crystal & space group & method & remark & mixing enthalpy with respect to Cm Ga₂Al₃BAs₆ and Cm Ga₂Al₃BSb₆ [meV/atom] \\
\hline
Al₃As₄BGa₂Sb₂ & Cm, No. 8 & hybrid DFT (HSE06) & doubtful: it includes the strain energy of another functional's geometry & 53.09 \\